First-principles data

formula, symmetry, system, functional, remark, ¹⁷O A-tensor eigenvalue of smallest magnitude [MHz], intermediate-magnitude principal value of the ¹⁷O hyperfine tensor [MHz], ¹⁷O HFC principal value A_ii (greatest in magnitude) [MHz], core-polarization contribution to the ¹⁷O isotropic hyperfine coupling constant [MHz]
ZrSiO4, No. 141, "oxygen divacancy (VO–VO), charge -1, spin 1/2, about C2 symmetry, nucleus: O with 1 Si at 1.61 Å and 2 Zr at 2.21 to 2.24 Å, 2.24 Å from the atom with the most spin, mean of 2 alike", HSE06, this charge is never the stable one, 0.33, 5.45, 5.79, 0.73
monoclinic ZrO2, P21/c, "Al on Zr's site next to C on O's site, charge 0, spin 1/2, on the O site with 3 Zr at a mean 2.09 Å, about C1 symmetry, nucleus: O with 4 Zr at 2.12 to 2.37 Å, 2.84 Å from the atom with the most spin", HSE06, this charge is never the stable one, -6.85, -7.05, -14.6, 1.71